DFT results

At the transition-state theory on ωB97M-V//r2SCAN+rVV10 level, the reaction O-SiH2(NEt2)* → O-SiH3* + EtN=CHMe (β-hydride elimination; following O-H* + SiH2(NEt2)2 → O-SiH2(NEt2)* + HNEt2; the grafted Si is bonded to one O of the surface) on alpha-cristobalite SiO2 (101) surface, single silanol coverage 4.9 /nm² (1.63 nm² simulation cell) (remark: not checked against measurements; a lower path may exist) shows a log10(k/s⁻¹) at 100 °C of -24.7, a log10(k/s⁻¹) at 200 °C of -16.8, a log10(k/s⁻¹) at 300 °C of -11.7 and a log10(k/s⁻¹) at 400 °C of -8.0.
According to transition-state theory on ωB97M-V//r2SCAN+rVV10, the reaction Si-H* + Zr(NMe2)4 → Si-Zr(NMe2)3* + HNMe2 (ligand exchange on a hydrogen-ended surface) on H-passivated Si(100)-(2×1), each dimer atom bonded to one H (1.18 nm² simulation cell) (remark: not checked against measurements) has a lg(k/s⁻¹), adsorbed state → TS, at 100 °C of 2.5, a lg(k/s⁻¹), adsorbed state → TS, at 200 °C of 4.5, a lg(k/s⁻¹), adsorbed state → TS, at 300 °C of 5.9 and a lg(k/s⁻¹), adsorbed state → TS, at 400 °C of 6.8.
According to transition-state theory on rev-vdW-DF2//r2SCAN+rVV10, the reaction Si2H5* → SiH2* + SiH3* (decomposition of an adsorbed fragment; the group's SiH3 moves to a surface Ge atom that is three or more bonds from its site, and its Si atom bonds to a surface Ge atom that is two bonds from its site) at the two atoms of one dimer (Ge-Si2H5 and Ge-H) on Ge-terminated Si(001)-(2×1), clean apart from the reaction site, with Ge as the top atomic layer (2.36 nm² simulation cell) (remark: r2SCAN+rVV10 missed its lab check on barriers; a lower path may exist; a state with two lone dangling bonds may have a lower, spin-polarized form) has a log10(k/s⁻¹) at 400 °C of -3.0, a log10(k/s⁻¹) at 600 °C of 0.6, a log10(k/s⁻¹) at 800 °C of 2.8 and a log10(k/s⁻¹) at 1000 °C of 4.4.